Calculated properties

Q: What does hybrid DFT (HSE06) give for the (110) surface of Y3ScAl4 in P4/mmm (9.9 Å film) (remark: doubtful: it includes the strain energy of another functional's geometry)?
A: The surface energy is 1.16 J/m².

Q: What does SevenNet-l3i5+D3(BJ) (machine-learned potential) give for the (001) surface of LiYF4 in I41/a (13.3 Å film)?
A: The surface energy is 0.83 J/m².

Task: estimate the BEEF-vdW result for the rhombohedral ordered In0.5Al0.5Te (11-20) surface in R3m (slab thickness = 10.1 Å) (remark: doubtful: it includes the strain energy of another functional's geometry).
Answer: surface energy 0.28 J/m²

Q: What does SevenNet-0 (machine-learned potential) give for the rhombohedral Hf2CSn (11-20) surface in R3m (slab thickness = 9.9 Å)?
A: The surface energy is 1.70 J/m².

Task: estimate the DFT-PBEsol result for the rhombohedral Ga3B2P3Sb2 (11-20) surface in R3m (slab thickness = 5.6 Å).
Answer: surface energy 0.60 J/m²

Task: estimate the hybrid DFT (HSE06) result for the trigonal Eu2O2S (11-20) surface in P-3m1 (slab thickness = 7.7 Å) (remark: doubtful: it includes the strain energy of another functional's geometry).
Answer: surface energy 1.09 J/m²

Q: What does SOGGA give for the (110) surface of MnP-type PdGe in Pnma (7.6 Å film) (remark: doubtful: it includes the strain energy of another functional's geometry)?
A: The surface energy is 1.48 J/m².

Task: estimate the DFT (r2SCAN) result for the orthorhombic Zr5C4N (010) surface in Immm (slab thickness = 9.3 Å).
Answer: surface energy 1.70 J/m²

Task: estimate the DFT (LDA) result for the (110) surface of MnAuCuAl in F-43m (6.5 Å film) (remark: doubtful: it includes the strain energy of another functional's geometry).
Answer: surface energy 1.84 J/m²

Task: estimate the DFT (LDA) result for the orthorhombic VMgO3 (110) surface in Cmcm (slab thickness = 14.0 Å) (remark: doubtful: it includes the strain energy of another functional's geometry).
Answer: surface energy 1.47 J/m²

Task: estimate the hybrid DFT (HSE06) result for the orthorhombic AlIn2P3 (110) surface in Cmc21 (slab thickness = 11.9 Å).
Answer: surface energy 0.66 J/m²

Task: estimate the HSE12 result for the monoclinic Zr2Sc2O7 (010) surface in C2/m (slab thickness = 4.4 Å) (remark: doubtful: it includes the strain energy of another functional's geometry).
Answer: surface energy 1.21 J/m²

Task: estimate the DFT (LDA) result for the tetragonal Sn4CdSe5 (110) surface in I4/m (slab thickness = 13.2 Å) (remark: doubtful: it includes the strain energy of another functional's geometry).
Answer: surface energy 0.36 J/m²

Task: estimate the DFT-PBEsol result for the orthorhombic Al2NiLu (110) surface in Cmcm (slab thickness = 11.1 Å).
Answer: surface energy 1.97 J/m²

Q: What does DFT (r2SCAN) give for the monoclinic AlCoLa (100) surface in P21/c (slab thickness = 9.4 Å)?
A: The surface energy is 0.95 J/m².

Task: estimate the hybrid DFT (HSE06) result for the rhombohedral AlV2N (11-20) surface in R-3m (slab thickness = 8.6 Å) (remark: doubtful: it includes the strain energy of another functional's geometry).
Answer: surface energy 2.21 J/m²

Task: estimate the hybrid DFT (HSE06) result for the tetragonal Al2SbBi (110) surface in I-42d (slab thickness = 13.3 Å).
Answer: surface energy 0.54 J/m²

Task: estimate the DFT-PBEsol result for the tetragonal Rh3Ti2 (001) surface in I4/mmm (slab thickness = 22.4 Å).
Answer: surface energy 1.88 J/m²

Q: What does hybrid DFT (HSE06) give for the (010) surface of La3ScO6 in Amm2 (9.3 Å film)?
A: The surface energy is 1.44 J/m².

Q: What does hybrid DFT (HSE06) give for the tetragonal CuYAs2 (100) surface in I4/mmm (slab thickness = 7.7 Å) (remark: doubtful: it includes the strain energy of another functional's geometry)?
A: The surface energy is 1.19 J/m².

Task: estimate the DFT (r2SCAN) result for the (110) surface of TiVO4 in C2221 (9.2 Å film).
Answer: surface energy 0.82 J/m²

Task: estimate the EAM (force field) result for the orthorhombic AgPt5 (010) surface in Cmmm (slab thickness = 11.8 Å).
Answer: surface energy 2.54 J/m²

Q: What does hybrid DFT (HSE06) give for the tetragonal In3Sc2 (100) surface in P4/m (slab thickness = 10.6 Å) (remark: doubtful: it includes the strain energy of another functional's geometry)?
A: The surface energy is 1.07 J/m².

Q: What does DFT (r2SCAN) give for the tetragonal AuCo2V2 (100) surface in P4/mbm (slab thickness = 10.2 Å) (remark: doubtful: it includes the strain energy of another functional's geometry)?
A: The surface energy is 2.57 J/m².